a freestanding HfO2 membrane with (110) faces and 2 cation layers, derived from the tetragonal P42/nmc polymorph (indexed on a 3.6 × 3.6 × 5.2 Å cell, with 2 × (O replaced by 2 F) on each face per 26 Å² cell) was studied in one-shot HSE06 on r2SCAN+rVV10 orbitals and geometries (remark: not checked against measurements; the film left that phase as it relaxed, and what it became depends on the search; the bare film was held to its symmetry), where its substitution energy per O replaced with 2 F, relative to the clean slab, with HF as reactant and H2O as by-product (negative if exothermic) equals -3.535 eV.